First-principles data

DFT (LDA) predicts that Al3In3Se2S4 [P1] has a computed smallest direct gap of 0.552 eV.

r2SCAN+D3(BJ)-ATM predicts that tetragonal C4H8I4Sn [P-421c, tetragonal] (biaxially strained by +1.5% in the (110) plane) has a computed smallest direct gap of 3.378 eV.